DFT results

PET-OMat-S (machine-learned potential) predicts that AlLaRu2Ge2 (space group P4mm) (remark: without LO-TO splitting) has a maximum zone-center phonon frequency (no LO-TO splitting) of 264 1/cm.